Simulation summary

At the HSE06 level, substitutional sulfur on the silicon site in zinc-blende SiGe (an ordered alloy, charge +1, spin 1/2, about Td symmetry, nucleus: Ge with 4 Si at 2.40 Å, 7.75 Å from the atom with the most spin, mean of 12 alike) (remark: the isotropic part lacks core polarization) shows a ⁷³Ge A-tensor principal component with the smallest absolute value of -1.85 MHz, a ⁷³Ge hyperfine principal value A2 (ordered by magnitude) of -1.99 MHz and a ⁷³Ge A-tensor eigenvalue of largest magnitude of -2.23 MHz.